{"compound": "NaCl-type americium monotelluride", "method": "r²SCAN+rVV10", "theoretical density [g/cm³]": 9.32, "energy of cohesion [eV per atom]": 4.27, "density of states at the Fermi level [per eV per atom]": 0.20}
{"compound": "PtF4 (platinum(IV) fluoride)", "space_group": "Cmce, No. 64", "system": "NM calculation", "method": "DFT-PBE", "theoretical density [g/cm³]": 6.39, "energy of cohesion [eV per atom]": 3.21, "density of states at the Fermi level [per eV per atom]": 0.40, "expt.": "PtF4 (Fdd2): density 7.08 g/cm³"}
{"compound": "K2P4O11", "space_group": "C2, No. 5", "system": "wavelength: 1064", "method": "at 1064 nm, r²SCAN carried to HSE06's gap by Miller's rule", "maximum phase-matched d_eff at 1064 nm [pm/V]": 0.38, "d_eff²/n³ for phase-matched SHG at 1064 nm [pm²/V²]": 0.047, "powder d_eff (λ = 1064 nm) [pm/V]": 0.32, "maximum SHG coefficient d for parallel pump and harmonic polarizations at 1064 nm [pm/V]": 0.47}
{"compound": "Eu(OH)2Cl", "space_group": "P21/m", "method": "r²SCAN+rVV10", "formation enthalpy [eV per atom]": -2.08}
{"compound": "TaTe2", "space_group": "C2/m", "method": "r²SCAN+rVV10", "theoretical density [g/cm³]": 9.09, "E_compound − E_competing phases [meV/atom]": 20, "energy of cohesion [eV per atom]": 4.86, "density of states at the Fermi level [per eV per atom]": 0.45, "expt.": "TaTe2 (phase not stated): density 9.4 g/cm³ (monoclinic)"}
{"compound": "SrCaCo2N2", "space_group": "Pmmm", "method": "DFT-r2SCAN", "magnetic moment [Bohr magnetons per atom]": 0.00}
{"compound": "OsPt4InSi", "space_group": "P4/mmm, No. 123", "method": "DFT-r2SCAN", "theoretical density [g/cm³]": 16.78, "energy of cohesion [eV per atom]": 5.66, "density of states at the Fermi level [per eV per atom]": 0.55}
{"compound": "ZnAlO(PO4)", "space_group": "C2/m, No. 12", "method": "DFT-r2SCAN", "shear modulus G [GPa]": 54, "Young's modulus (Y) [GPa]": 136}
{"compound": "ZnBeSe2", "space_group": "I-42d", "method": "r²SCANh", "formation enthalpy [eV per atom]": -0.93}
{"compound": "LiSrIrIn4", "space_group": "P4/mmm, No. 123", "method": "DFT-r2SCAN", "mean atomic volume [Å³/atom]": 24.3}
{"compound": "Ba3Pt3F16", "space_group": "P-1, No. 2", "method": "DFT-r2SCAN", "theoretical density [g/cm³]": 6.49, "E_compound − E_competing phases [meV/atom]": 33, "energy of cohesion [eV per atom]": 4.38}
{"compound": "CdCrF5", "space_group": "C2/c, No. 15", "method": "a test of r²SCAN+U's magnetic order (no splitting calculated)", "HSE06 mean altermagnetic band splitting [eV]": 0.000}